DFT results

| formula | space group | case | method | remark | result |
|---|---|---|---|---|---|
| CH$_{3}$NH* → CH$_{3}$* + NH* on TiSi(210) (Si-term., b < c < a) | - | - | optB88-vdW//rev-vdW-DF2 | the same calculation in rev-vdW-DF2 missed its lab check | activation energy from the adsorbed reactant 1.35 eV |
| cubic indium(III) phosphide | F$\bar{4}$3m | hydrogen-vacancy pair (H$_\text{i}$–V$_\text{In}$), in its lowest form at each charge | DD-r²SCAN | - | V$_{rel}$ (q = -1, E$_{F}$ = VBM) -8.5 Å^3; relaxation volume in charge state -1 with the Fermi level at the conduction band minimum -22.5 Å^3; lower bound over defect orientations of the formation energy change per unit tensile biaxial strain in the (001) plane, charge -1, Fermi level at VBM 16 meV/%; largest (most positive) strain derivative of the formation energy among defect orientations, (001) biaxial tension, charge state -1, Fermi level at the valence band maximum 43 meV/%; minimum ∂E$_{form}$/∂ε over orientations, uniaxial tension along [110] with lateral relaxation, charge state -1, Fermi level at E$_{v}$ -5 meV/%; formation energy change per unit tensile strain under [110] uniaxial stress, highest value over orientations, q = -1, E$_{F}$ at the valence band maximum 29 meV/% |
| ZrO2 | Pca21 | Ca on Zr's site | DD-RSH-CAM | a further charge may be stable | most positive stable charge 0.00 e; lower limit of the stable charge states -2 e |
| loss of a C atom from CHC* to the Mo(321) surface, leaving CH* + C* | - | - | optB88-vdW//rev-vdW-DF2 | not checked against measurements | Δ$_{r}$E for separately adsorbed species 0.27 eV |
| Σ21 (541)[-111] symmetric tilt grain boundary in rock-salt TiN | - | - | r²SCAN | - | largest interstitial site radius, taken to the nearest atomic centre rather than the atom's surface 2.06 Å |
| the gas-phase dissociation SbCl3(NH3)⁻ (in loosely held pieces) → SbCl2(NH3) + Cl⁻ | - | - | ωB97M-V//ωB97X-D3(BJ) | not checked against measurements | energy of dissociation at 0 K 1.53 eV |
| Al dopant on the Hf site at the 180° (100) domain wall in orthorhombic Pca2_1 HfO$_{2}$ | - | with the tetragonal pattern kept and the polar layers in register, charge -1, defect at (0.5, 0, 0.5) of the non-polar parent's cell, one defect per 51 Å² of wall, wall moving with oxygen staying in its cation tetrahedron | PBEsol on r²SCAN+rVV10 geometries | not checked against measurements; depends on the cell's width | domain-wall motion barrier without the defect, for the same wall area 0.321 eV |
| gas-phase dissociative ionization e⁻ + InMe2(NEtMe) → InMe2 + NEtMe⁺ (rearranged) + 2 e⁻ | - | - | B2GP-PLYP-D3(BJ)//ωB97X-D3(BJ) | not checked against measurements | 0 K thermochemical threshold energy 7.88 eV |
| oxygen vacancy (V_O) in a-Ga$_{2}$O$_{3}$ | - | 180-atom sample no. 1, Fermi level at the conduction band minimum, against ½O2 | HSE06 (relaxed in HSE06) | a learned potential made the glass; not checked against measurements | formation energy at the most stable site in charge state +2 3.72 eV; formation energy at the most stable site in charge state 0 3.09 eV |
| t-ZrO$_{2}$:Pb (P42/nmc) with 6.25% Pb on the cation sublattice and 3.12% charge-compensating V_O on the O sublattice | - | stress-free, one quasi-random Zr30Pb2O62 cell | r²SCAN+rVV10 | - | Q$_{Bader}$(Pb), mean 1.40 e; Q$_{Bader}$(Zr), mean 2.69 e; Q$_{Bader}$(O), mean -1.35 e |
| hydroxylated ($\bar{1}$11) surface of monoclinic HfO$_{2}$ with 2.3 terminal OH/nm² and 2.3 bridging OH/nm² | - | band of the Hf-O stretch of OH bonded to Hf (mixed with the motion of the slab's own bonds; torsion of OH bonded to Hf; one mode per cell) at the reacting site before the step O-H* + HfCl4 → O-HfCl3* + HCl, 1.3 nm² cell | r²SCAN+rVV10 | - | average interatomic distance in the bonds that stretch 2.037 Å; bond-projected interatomic force constant in Cartesian coordinates 12.6 eV/Å² |
| HNMe2 adsorbed on W(110), with half a layer of O in threefold hollows (2×1) | - | coverage 0.88 per nm², intact | rev-vdW-DF2 | not checked against measurements | E$_{ads}$ (negative for stable adsorption) -1.25 eV |